[LAK on r2SCAN geometries] amorphous InGaZnO4 generated with a cooling rate of 270 K/ps, Zn atom (bonded to 4 O; 3.24 Å from the defect) at an O vacancy holding one H (charge +1; as H on metal; the missing O was bonded to 2 In and 2 Zn; nearest metals Zn at 2.0 Å, Zn at 2.0 Å, In at 2.1 Å, Zn at 3.2 Å and Ga at 3.3 Å) (remark: such values missed their lab check; a learned potential made the glass; includes a lasting rearrangement of the glass): ⁶⁷Zn NQCC (C_Q) = 13.4 MHz